Computed values

CaPS₃, neutral vacancy on the phosphorus sublattice in a sheet, 40-atom supercell by DFT-PBEsol => cell spin magnetic moment 1 Bohr magnetons, largest local magnetic moment (spin contribution) 0.155 Bohr magnetons
rhombohedral InGa₄NAs₄ [R3m], neutral vacancy on the nitrogen sublattice, 40-atom supercell by DFT-r2SCAN (remark: doubtful: the moment doesn't fit the electron count, so bands are partly filled on this k-mesh) => cell spin magnetic moment 0.773 Bohr magnetons, largest local magnetic moment (spin contribution) 0.025 Bohr magnetons
monoclinic Mg₇ZnO₈ [Cm], neutral vacancy on the magnesium sublattice (site 6 of 7), 32-atom supercell by PBEsol+SOC => cell spin magnetic moment 2 Bohr magnetons, largest local magnetic moment (spin contribution) 0.470 Bohr magnetons, highest atom-resolved orbital moment m_L in absolute value 0.003 Bohr magnetons
defect chalcopyrite cadmium thioaluminate [I-4], neutral vacancy on the cadmium sublattice, 35-atom supercell by DFT (LDA) => cell spin magnetic moment 2 Bohr magnetons, largest local magnetic moment (spin contribution) 0.388 Bohr magnetons
Ba3Mn2WO9 [P-3m1], neutral O vacancy (next to 1 Mn and 1 W), 30-atom cell by BEEF-vdW (remark: doubtful: the moment doesn't fit the electron count, so bands are partly filled on this k-mesh) => cell spin magnetic moment 16.24 Bohr magnetons, largest local magnetic moment (spin contribution) 3.895 Bohr magnetons
kesterite-type copper zinc germanium sulfide, ruthenium-for-zinc substitution, 1 of 4 replaced by DFT-PBEsol => cell spin magnetic moment 2 Bohr magnetons, largest local magnetic moment (spin contribution) 0.892 Bohr magnetons
V3GaO8 [P1], Se substituting for O (site 6 of 8), 1 in 24 by DFT-HSE06 => cell spin magnetic moment 6 Bohr magnetons
orthorhombic BaSi₂ (barium disilicide) [Pnma], molybdenum-for-silicon substitution (site 1 of 3), 1 of 16 replaced by DFT-PBEsol (remark: doubtful) => cell spin magnetic moment 1.982 Bohr magnetons